stannite Cu2CdSnSe4 (I-42m), Mn substituting for Sn, 1 in 4 | r2SCAN (remark: doubtful: the moment doesn't fit the electron count, so bands are partly filled on this k-mesh) | net spin moment of the cell 3.147 μB | largest spin moment on one atom 4.101 μB
CaAl2O4 (P21/m), Sc substituting for Ca, 1 in 4 | LDA | net spin moment of the cell 1 μB | largest spin moment on one atom 0.790 μB